DFT results

Fe3Si2 [R-3m] / r2SCAN / calculated electronic band gap: 0.0 eV
AuInPd4 [#65] / PBEsol / formation energy: -0.3 eV atom⁻¹
Al3Mo2Nb4 [#164] / MACE-MPA-0 (machine-learned potential) (remark: without LO-TO splitting) / top zone-centre optical mode: 343 cm-1
As3P5Zn4 [#1] / revM06 / calculated minimum vertical band gap: 3.767 eV
Al3Fe4Mn [#123] / PBEsol / atomic volume: 11 Å³/atom
Cd3HgS2Se2 [R3m] / HSE06 / calculated minimum vertical band gap: 1.173 eV
Au6CrIn [#123], AFM, alternating (001) planes / r2SCAN / cell length a: 4.160 Å / c-axis length: 8.214 Å / crystal density: 15.76 g/cm³ / average distance from each atom to its closest neighbor: 2.892 Å
C3H9ClSi [#11] / rVV10 (remark: doubtful) / directionally averaged hole effective mass (harmonic mean): 1.883 m0
TiSn2S4Se2 [C2/m] / r2SCAN+rVV10 / formation energy: -0.8 eV atom⁻¹
HgMg4PbSe4Te2 [#8], -1.5% (010) biaxial strain / PBEsol / atomic volume: 30 Å³/atom
C20H12F2N4O4 [#15] / rVV10 / shortest N–X distance (X in the first shell): 1.337 Å / largest N–ligand distance in the first coordination shell: 1.355 Å
Ga2In4SSe5 [#156] / HSE06+D3 / atomic volume: 28 Å³/atom
Bi3BrO4 [#123] / DD-RSH-CAM / calculated electronic band gap: 2.5 eV
C3Mo2V2 [#160], P = 4 GPa / r2SCAN / cell length a: 2.954 Å / c-axis length: 28.78 Å / crystal density: 7.552 g/cm³ / average distance from each atom to its closest neighbor: 2.071 Å / shortest V–X distance (X in the first shell): 2.004 Å / largest V–ligand distance in the first coordination shell: 2.097 Å
TaWIr6 [P-6m2], +2% biaxial strain in the (0001) plane / BEEF-vdW / atomic volume: 15 Å³/atom
AgF4Ni [#65] / r2SCAN (remark: without LO-TO splitting) / top zone-centre optical mode: 522 cm-1
PbTi2SnO6 [Amm2], -0.5% uniaxial strain along [100] / DD-r2SCANH / calculated electronic band gap: 2.9 eV
LiCuAg2Cl4 [Fmm2] / GFN1-xTB (tight binding) / atomic volume: 23 Å³/atom
CrOs3 [Pmmn] / HISS (remark: without LO-TO splitting) / top zone-centre optical mode: 282 cm-1
BiGaIn2Te6 [#8] / HSE06+D3(BJ) / calculated electronic band gap: 1.0 eV
delafossite copper scandium oxide [#166] / HSE06 / bulk modulus B_0: 147 GPa
Ta2VO6 [P42/mnm] / LAK (remark: not the ground state) / net spin moment: 0.3 μB per atom
MoPSb [#36], (100) biaxial strain, ε_∥ = -2.4%, ε_⊥ = 0 / LDA / mean density of states in a window of roughly ±0.2 eV centred on E_F: 0.233 states/eV per atom
LaNi4Pb [#65] / PBEsol / atomic volume: 16 Å³/atom